With DLPNO-CCSD(T)/CBS//B3LYP-D4 plus ωB97M-V/SMD solvation, we obtain for Si(OH)F2–OSiH3 + H2O (aqueous Si–O cleavage, SiO2 cluster model) (associative pathway in pure water, 2 extra explicit H2O) (remark: this method missed its lab check) a G_rel of the reactant complex (RC) at 25 °C, with the infinitely separated reactants set to zero of 17.4 kJ/mol, a Gibbs energy of activation for TS1 measured from the separated reactants (Si-O formation and H transfer, 25 °C) of 61.4 kJ/mol, a ΔG(INT1, adduct) at 25 °C relative to separated reactants of 50.8 kJ/mol, a Gibbs free energy change from the isolated reactants to the second transition state (hydrogen transfer) at 25 °C of 54.9 kJ/mol, a ΔG of the second intermediate vs. separated reactants (adduct, 25 °C) of 48.6 kJ/mol and a TS3 free energy vs. free reactants (Si-O bond rupture, 25 °C) of 49.7 kJ/mol. With ωB97X-D3(BJ), we obtain for the reactant complex of the gas-phase abstraction Sc(Me-amd)Cp2 + OH → Sc(CH3NC(CH2)NCH3)Cp2 + H2O (doublet; Me-amd: N,N'-dimethylacetamidinate) a distance between the C and H atoms whose bond is broken in the reaction of 1.10 angstrom, a C-H MBO (bond broken on reaction) of 0.94, a r(O–H) for the bond made in the reaction of 2.69 angstrom and a Mayer bond order for the oxygen–hydrogen bond established in the course of the reaction of 0.00.